DFT results

We ran r2SCAN+D3(BJ) on an atomically thin sheet of trigonal Mg₂Ga₂S₂Se₃ (P3̄m1, trigonal) (2-layer) and found that its average nearest-neighbor distance is 2.387 angstrom, its out-of-plane distance between the outermost atoms is 28.02 angstrom and its average layer spacing d_avg is 15.67 angstrom.
When the (100) face of orthorhombic ScZr₂Co (Pnma, orthorhombic) (9.2 Å slab) is calculated with r2SCAN, the average nearest-neighbor distance is 2.483 angstrom, the separation of the film's two opposite outermost atomic planes is 8.107 angstrom and the minimum nearest-neighbour distance is 2.372 angstrom.
We ran HSE06 on the (110) face of monoclinic Sn₂Zr₃Se₈ (C2/m, monoclinic) (20.0 Å slab) and found that its average nearest-neighbor distance is 2.642 angstrom, its separation of the film's two opposite outermost atomic planes is 18.16 angstrom and its minimum nearest-neighbour distance is 2.514 angstrom.
We ran PBEsol on a (100)-oriented slab of Pd₈Au₃ (film thickness ~8 Å, {510}-oriented with respect to the parent cubic axes, Ag in place of the outermost Pd) and found that its average nearest-neighbor distance is 2.735 angstrom, its out-of-plane distance between the outermost atoms is 8.095 angstrom and its substituent–host nearest-neighbor distance in the film is 2.754 angstrom.
When the (100) face of orthorhombic Au₂Ag (Pnma, orthorhombic) (8.7 Å slab) is calculated with r2SCAN, the average nearest-neighbor distance is 2.823 angstrom, the separation of the film's two opposite outermost atomic planes is 7.238 angstrom and the minimum nearest-neighbour distance is 2.804 angstrom.
When the (100) face of monoclinic CdSnZn₂Te₄ (C2/m, monoclinic) (20.5 Å slab) is calculated with r2SCAN, the average nearest-neighbor distance is 2.813 angstrom, the separation of the film's two opposite outermost atomic planes is 18.46 angstrom and the minimum nearest-neighbour distance is 2.564 angstrom.
When a (001)-oriented slab of RbAgS₃ (thickness: approx. 10 Å, indexing: ordered cell, substitution: O for outermost S) is calculated with PBEsol, the average nearest-neighbor distance is 2.178 angstrom, the out-of-plane distance between the outermost atoms is 8.484 angstrom and the substituent–host nearest-neighbor distance in the film is 1.622 angstrom.
We ran r2SCAN on the (101̄1) face of rhombohedral Ca₄S₃ (R3̄m, rhombohedral) (3.4 Å slab) and found that its average nearest-neighbor distance is 2.730 angstrom, its separation of the film's two opposite outermost atomic planes is 2.299 angstrom and its minimum nearest-neighbour distance is 2.659 angstrom.